In8Al2P8BiSb (space group Pm, no. 6) was studied in N12 (remark: doubtful: it includes the strain energy of another functional's geometry), where its ΔH_f equals -0.12 eV/atom.
Within PBEsol+D3(BJ), In5Sb3As2 (space group C2) (remark: doubtful: it includes the strain energy of another functional's geometry) is found to have a ΔH_f of -0.03 eV/atom.
Within DFT-PBEsol, Ag6ZnGa (space group P4/mmm) is found to have a ΔH_f of -0.03 eV/atom.
Within mBEEF, Li2SiSeO6 (space group R3, no. 146) is found to have a ΔH_f of -1.94 eV/atom.
Ga2Al2BP5 (space group R3m) was studied in PET-OMAD-S (machine-learned potential), where its ΔH_f equals -0.32 eV/atom.
Within MACE-MPA-0 (machine-learned potential), V2RhPt (space group Cmmm, no. 65) is found to have a ΔH_f of -0.48 eV/atom.
Within DFT-PBEsol, GeV5C5Sn (space group Pmm2, no. 25) is found to have a ΔH_f of 0.40 eV/atom.
Ba3SiSe (space group Imma, no. 74) was studied in MACE-MPA-0+D3(BJ) (machine-learned potential), where its ΔH_f equals -0.84 eV/atom.